Within r2SCAN+rVV10, LaThTe (space group I4/mmm) is found to have an E_form of -1.07 eV/atom.